Simulation summary

When adsorbed CF4 on β-Si3N4(0001) terminated with 6.0 F plus 6.0 NH per nm² (coverage 0.67 × 10¹⁴ cm⁻², molecular state) is calculated with r2SCAN+rVV10 (remark: not checked against measurements), the Ead (negative values indicate attraction to the surface) is -0.28 eV.
We ran rev-vdW-DF2 on Si3H8 on Si-terminated TaSi2(10-12) (remark: some starts fell apart, so it may be short-lived) and found that its adsorption-induced change in zero-point energy is 0 eV, its Bader charge on the adsorbate (net) is -0.52 e, its adsorption-induced work function change at a coverage of one adsorbate per 1.53 nm² is -0.12 eV and its highest-frequency harmonic mode of the adsorbate is 2158 1/cm.
We ran HSE06 on r2SCAN geometries on an In atom (with a share of the trapped electrons; neighbours O at 2.15, 2.16, 2.27, 2.34 and 2.37 Å; nearest metal Ga at 2.60 Å; 2.34 Å from the defect) at an O vacancy holding one H (charge -1; as H on metal; the missing O was bonded to 1 In, 1 Ga and 2 Zn; nearest metals Ga at 1.9 Å, Zn at 2.1 Å, In at 2.3 Å, Ga at 2.4 Å and Zn at 2.5 Å) in a-InGaZnO4 model prepared by cooling at 270 K/ps (remark: such values missed their lab check, which had only other elements; a learned potential made the glass; metals trap two of the electrons, and in HSE06 such forms are almost never as stable as charge +1) and found that its indium-115 quadrupolar coupling C_Q is 272 MHz and its asymmetry ηQ of the quadrupole coupling tensor is 0.71.
We ran RPBE//r2SCAN+rVV10 on the reaction SiHCl* → Si* + HCl(g) (elimination from an adsorbed fragment; the group's Cl leaves with one of its own H atoms) bridging neighbouring atoms of two dimers in one row (Ge and Ge) on otherwise clean silicon (001)-(2×1) surface whose top atomic layer is germanium (surface cell area 2.36 nm²) (remark: not checked against measurements; the initial surface has a lower form) and found that its reaction energy including product desorption is 1.24 eV.
When the reaction Hf(NMe2)4 → Hf(NMe2)3* + NMe2* (Hf(NMe2)4 = tetrakis(dimethylamido)hafnium) at a full inhibitor layer of methoxytrimethylsilane (bound by SiMe3(OMe) → SiC4H11O* + ½ H2; 2.5 per nm²), less one molecule per cell, on clean ruthenium (0001) surface (1.57 nm² surface unit cell) is calculated with optB88-vdW//r2SCAN+rVV10 (remark: not checked against measurements; from a constrained structure, not a true saddle), the apparent activation energy relative to the separated reactants is -0.76 eV, the barrier height measured from the adsorbed state is 0.37 eV and the ΔETS = ETS(with inhibitor) − ETS(without inhibitor), best site on each surface is 1.80 eV.
We ran ωB97M-V//r2SCAN+rVV10 on the reaction O-H* + Ru(EtCp)2 → O-Ru(EtCp)* + EtCpH (Ru(EtCp)2 = bis(ethylcyclopentadienyl)ruthenium) at a full inhibitor layer of HCOOH (bound by HCOOH + OH* → CHO2* + H2O; 4.1 per nm²), less one molecule per cell, on a-SiO2 with a surface OH coverage of 4.1 per nm² (1.45 nm² surface unit cell) (remark: not checked against measurements; one patch of a glass that a learned potential made; the slab has a lower form) and found that its reaction energy from the separated reactants to the adsorbed products is 1.43 eV and its ΔE_rxn (separated reactants → separated products) is 1.61 eV.
We ran rev-vdW-DF2 on an ordered monolayer of the alkene C8H7F9 (Si-H* + R-CH=CH2 → Si-CH2CH2R*, R = 1H,1H,2H,2H-perfluorohexyl) on Si(100)-(2×1):H with one H per dimer Si (areal density 3.38 nm⁻², 2-molecule supercell) and found that its number of gauche torsions along the tails, Ng is 0 per cell, its ⟨N_bonds⟩ (molecule–surface) is 1 per molecule and its mean bonding distance between carbon in the molecule and silicon in the surface is 1.91 angstrom.
We ran HSE06-D3(BJ)//r2SCAN+rVV10 on MoO2Br2 adsorbed on a full inhibitor layer of aniline (bound by aniline + OH* → C6H6N* + H2O; 4.5 per nm²) on a-Al2O3 with a surface OH coverage of 7.2 per nm² (1.11 nm² surface unit cell) (remark: not checked against measurements; one patch of a glass that a learned potential made; the slab has a lower form) and found that its adsorption energy of the intact molecule, negative when bound is -0.41 eV.
We ran transition-state theory with Eckart tunneling on r2SCAN-D4//ωB97X-D3(BJ) on vapor-phase NH3 addition to CrO2Cl2 producing CrO(NH2)(OH)Cl2 (remark: not checked against measurements; may be far slower at low pressure) and found that its log₁₀ of the rate coefficient in cm³ molecule⁻¹ s⁻¹ at 100 °C in the high-pressure limit is -30.4, its log₁₀ of the rate coefficient in cm³ molecule⁻¹ s⁻¹ at 200 °C in the high-pressure limit is -26.8, its log₁₀ of the rate coefficient in cm³ molecule⁻¹ s⁻¹ at 300 °C in the high-pressure limit is -24.5 and its log₁₀ of the rate coefficient in cm³ molecule⁻¹ s⁻¹ at 400 °C in the high-pressure limit is -22.8.
When the gas-phase reaction SnMe2(NH2)2 → SnMe2(NH2) + NH2 is calculated with a collision-limit estimate on PBE0-D3(BJ) (remark: not checked against measurements), the log₁₀ of the upper-bound high-pressure-limit rate coefficient in s⁻¹ at 200 °C is -15.0, the log₁₀ of the upper-bound high-pressure-limit rate coefficient in s⁻¹ at 300 °C is -9.2 and the log₁₀ of the upper-bound high-pressure-limit rate coefficient in s⁻¹ at 400 °C is -5.1.
When the intermediate in the aqueous oxidation of the Si-H bond of Si(OSiH3)2(SiH3)-H (a cluster model of silicon's native oxide) by HO2⁻ (3 further explicit waters, etchant at 1 mol/L, multistep oxidation; at this point: adduct) is calculated with B3LYP-D4/C-PCM, the length of the Si–H bond to the leaving group is 1.491 angstrom.
When an O atom (bonded to 3 In at 2.02 to 2.16 Å) in a-In–Ga–Zn–O with cation ratio In:Ga:Zn = 2:1:1 (sample 4, generated by quenching, no defect introduced) is calculated with HSE06 on r2SCAN geometries (remark: such values missed their lab check; a learned potential made the glass), the ¹⁷O quadrupole coupling C_Q (eQV_zz/h) is 4.85 MHz.
When the reaction Co* + CO(g) → Co(CO)* at the added Co atom (originally bonded to 3 Co) on adatom-bearing Co(0001) (surface unit cell of 1.31 nm²) is calculated with rev-vdW-DF2//r2SCAN+rVV10 (remark: not checked against measurements; a state may be metastable), the reaction energy ΔE for taking up the ligand is -1.38 eV.
We ran ωB97M-V//ωB97X-D3(BJ) on gaseous RuCp(dmpd)⁻ (rearranged, anion of: (cyclopentadienyl)(2,4-dimethylpentadienyl)ruthenium) (remark: the ion is at best metastable) and found that its ground state multiplicity M is 2.
We ran r2SCAN-D4//rev-vdW-DF2 on gaseous Zn2(C5Me5)2 in the saturated vapor over solid Zn2(C5Me5)2 (molecular solid, space group: P-1, formula units per primitive cell: 2) (remark: the same calculation in rev-vdW-DF2 missed its lab check on differences between like compounds; melting and decomposition are ignored; this method overstates metal-organics' vapor pressures, on average over tenfold; a very soft mode may overstate the entropy and pressure) and found that its equilibrium mole fraction at the temperature corresponding to a vapor pressure of 1 mmHg is 1.
When the reaction [C4H9S]* + GaMe3 → Me* + [C4H9S]GaMe2 (GaMe3 = trimethylgallium) at a full inhibitor layer of butanethiol (bound by BuSH → C4H9S* + ½ H2; 5.9 per nm²), less one molecule per cell, on bare Mo(110) (1.54 nm² cell) is calculated with r2SCAN+rVV10 (remark: not checked against measurements), the ΔE_rxn (separated reactants → separated products) is 1.11 eV.
We ran ωB97M-V//ωB97X-D3(BJ) on gaseous FeF(CO)2 (name: dicarbonylfluoroiron) (remark: a ground state's spin is unsure) and found that its cation relaxation energy (E_relaxed − E_neutral geometry) is -0.62 eV.
We ran HSE06 on r2SCAN+rVV10 geometries on Ta in place of Hf paired with N in place of O at the 180° domain wall on (010) in polar orthorhombic (Pca21) Hf0.5Zr0.5O2 (with the tetragonal pattern reversed and the polar layers in register, which is locally Pbca, cations ordered in planes that alternate along c, charge 0, defect at (0, 0, 0) and (0.25, -0.25, -0.25) of the non-polar parent's cell, 3-fold O site, one defect per 53 Å² of wall) (remark: not checked against measurements) and found that its defect–domain-wall binding energy (positive = attractive) is -0.004 eV and its absolute energy difference between the two domains is 0.381 eV.
We ran CCSD(T)//ωB97X-D3(BJ) on the gas-phase dissociative electron attachment e⁻ + B(vinyl)Cl2 → B(vinyl)Cl + Cl⁻ (remark: not checked against measurements) and found that its minimum energy thermochemically required for the reaction at 0 K is 1.66 eV.
When a Cl atom (in Cl2HSi; bonded to Si; one of 2 alike) of reacted SiHCl3 (split into Cl2HSi (on Ni) and Cl (on Al and Ni)) on clean NiAl(110) surface (θ = 1.08 nm⁻²) is calculated with r2SCAN+rVV10 (remark: other products may be lower), the d(Cl–Si) is 2.13 angstrom and the vertical position with respect to the top non-H surface atom prior to adsorption is 2.9 angstrom.
When a Pca2_1 HfO2 (100) slab in vacuum (6 cation layers) (c-axis polarization, NH-for-O substitution on both sides of the slab (1 per side, cell area 25 Å²)) is calculated with one-shot HSE06 on r2SCAN+rVV10 orbitals and geometries (remark: not checked against measurements; sensitive to the arrangement of H; the k-mesh can miss a band edge), the mean electron affinity χ of the two faces, referenced to the bulk conduction band minimum is 1.44 eV.
When the dissociation of adsorbed CH3CH into adsorbed CH3 and CH on the Si-terminated NbSi2(10-12) surface is calculated with rev-vdW-DF2 (remark: not checked against measurements), the reaction energy with each species adsorbed separately is -0.45 eV.
When a 5-layer stack of WSe2 in AbA BcB AbA BcB CaC stacking (stacking order: bottom → top, anions: uppercase) is calculated with optB86b-vdW (remark: not checked against measurements), the ⟨φ⟩_2 − ⟨φ⟩_1 (layer averages of the electrostatic potential at the atoms, numbered from the lowest layer) is -39.3 mV, the ⟨φ⟩_3 − ⟨φ⟩_2 (layer averages of the electrostatic potential at the atoms, numbered from the lowest layer) is 47.7 mV, the ⟨φ⟩_4 − ⟨φ⟩_3 (layer averages of the electrostatic potential at the atoms, numbered from the lowest layer) is -49.7 mV and the ⟨φ⟩_5 − ⟨φ⟩_4 (layer averages of the electrostatic potential at the atoms, numbered from the lowest layer) is -58.6 mV.
We ran ωB97M-V//ωB97X-D3(BJ) on the gas-phase dissociation SiCpF2⁺ (rearranged) → SiCpF⁺ + F (remark: not checked against measurements) and found that its 0 K dissociation energy is 5.88 eV.
When an In atom (bonded to 6 O; to 5 O without the defect; 3.86 Å from the defect) at interstitial H (charge -1; as H on metal; nearest metals Ga at 1.5 Å, In at 2.3 Å, In at 2.5 Å, In at 3.3 Å and Ga at 3.4 Å) in amorphous ternary oxide containing indium and gallium in a mole ratio of 3 to 1 is calculated with LAK on r2SCAN geometries (remark: such values missed their lab check, which had only other elements; a learned potential made the glass; usually not the lowest form at this charge; includes a lasting rearrangement of the glass), the indium-115 quadrupolar coupling C_Q is 245 MHz.
When the gas-phase dissociative ionization e⁻ + AlCpMe2 → AlCpMe + CH3⁺ + 2 e⁻ is calculated with ωB97M-V//ωB97X-D3(BJ) (remark: not checked against measurements), the minimum energy thermochemically required for the reaction at 0 K is 13.13 eV.
We ran r2SCAN+rVV10 on monoclinic (P21/c) ZrO2 with Gd on 3.12% of the cation sites and Nb on 3.12% of the cation sites (stress-free, one quasi-random Zr30GdNbO64 cell) (remark: not checked against measurements) and found that its average high-frequency dielectric constant ε∞ is 4.93.
We ran rev-vdW-DF2 on an ordered monolayer of the carboxylic acid C7H6O2 (R-COOH → RCOO* + H*, R = phenyl, H* on a surface anion) on pristine Cu2O(111) (areal density 4.84 nm⁻², 3-molecule supercell) (remark: this kind of calculation missed its lab check; such changes were mostly too negative; a non-stoichiometric surface may be more stable; not every molecule is bonded to the surface; protons moved, so the layer isn't quite the equation's product; includes a rearrangement of the surface) and found that its WF shift vs. uncoated substrate (flat-band vacuum-level step) is -1.71 eV.
When an O atom (bonded to 1 In and 2 Ga; 3.59 Å from the defect) at interstitial H (charge +1; as a hydroxyl; nearest metals Ga at 2.4 Å, Ga at 2.4 Å, Ga at 2.7 Å, Ga at 2.8 Å and Ga at 3.0 Å) in amorphous ternary oxide containing indium and gallium in a mole ratio of 1 to 2 is calculated with HSE06 on r2SCAN geometries (remark: such values missed their lab check; a learned potential made the glass; includes a lasting rearrangement of the glass), the ¹⁷O quadrupole coupling C_Q (eQV_zz/h) is 4.76 MHz.
When a Cl atom (bonded to Al and 2 Ru of the surface; one of 2 alike) of reacted SiMe2Cl2 (split into C2H6Si (on Ru) and 2 × Cl (on Al and Ru)) on clean RuAl(110) surface (θ = 1.00 nm⁻²) is calculated with RPBE ΔSCF on r2SCAN+rVV10 geometries (remark: not checked against measurements; other products may be lower), the core-level Cl 2p3/2 binding-energy shift (relative to Cl bonded to Si in gaseous SiMe2Cl2, after adding the adsorbate-free surface's work function) is -2.27 eV.
We ran optB88-vdW//rev-vdW-DF2 on the elementary step CH3NH2* + * → CH2NH2* + H* on NiSi2(111) with Si termination (remark: not checked against measurements) and found that its reaction energy with each species adsorbed separately is 0.26 eV.
When the reaction HfCl3* → HfCl2* + Cl* (further dissociation; following HfCl4 → HfCl3* + Cl*; the grafted Hf is bonded to three O of the surface) on bare wz-ZnO(10-10) surface (surface cell area 1.34 nm²) is calculated with r2SCAN+rVV10, the d(Hf–Cl) at the TS (bond cleaved) is 3.09 angstrom and the lower bound on ν_imag at the transition state is 55 1/cm.